Simulation summary

Formula & Symmetry & System & Method & Remark & Result \\
\hline
gaseous TaCl4(NiPr2)⁻ & - & doublet, anion of: tetrachloro(diisopropylamido)tantalum & ωB97X-D3(BJ) & - & maximum Hirshfeld atomic spin population for Cl 0.06; Hirshfeld spin population on the diisopropylamido ligand 0.01 \\
antipolar orthorhombic (Pbca) Hf0.5Zr0.5O2 with Sr on 3.12% of the cation sites, compensating vacancies on 1.56% of the O sites and uncompensated vacancies on 1.56% of the O sites & - & stress-free, one quasi-random Zr16Hf15SrO62 cell & HSE06 on r2SCAN+rVV10 geometries & not checked against measurements & energy referenced to the polar Pca21 structure -14.7 meV per formula unit \\
SiH3SiHSiH3 adsorbed on Si-terminated MnP-type RhSi(011) (axes b < a < c) precovered with 4.4 PF3 per nm² & - & 1.58 nm² cell & RPBE//rev-vdW-DF2 & the same calculation in rev-vdW-DF2 missed its lab check on clean surfaces; an adsorbed state may be short-lived; an adsorbate has partly split & change in adsorption energy relative to the clean surface (positive = weaker binding) 2.50 eV \\
wurtzite AlN & P63mc, No. 186 & complex of a Si substitutional on Al and a Ti substitutional on Al (Si_Al–Ti_Al), charge -1, spin 3/2, about C1 symmetry, nucleus: Al with 4 N at 1.85 to 1.91 Å, 5.24 Å from the atom with the most spin & PBEsol on HSE06 geometries & - & quadrupole coupling constant C_Q(²⁷Al) -2.96 MHz; net spin within the atom's Voronoi cell 0.018 electrons \\